DFT results

## Rh (space group Fm-3m)
DFT (PBEsol) results
density of states within about 0.2 eV of the Fermi level: 1.263 states/eV per atom
mean Fermi velocity: 6.237 10⁵ m/s